Simulation summary

| Crystal | System | Method | net adsorbate charge (Bader partitioning of the electron density) [e] | Work-function difference between the surface with and without the adsorbate [eV] | Highest harmonic wavenumber of the adsorbate [cm^-1] |
|---|---|---|---|---|---|
| CH3CH2OH adsorbed on the MeCp-precovered Ir(111) surface (1.9 MeCp/nm²) | 1.61 nm² cell | rev-vdW-DF2 | 0.02 | -0.27 | 3417 |
| CH3OH on the Rh(111) surface at a hexafluoroacetylacetonate precoverage of 1.3 nm⁻² | 1.57 nm² cell, hfac: hexafluoroacetylacetonate | rev-vdW-DF2 | 0.12 | -0.35 | 3080 |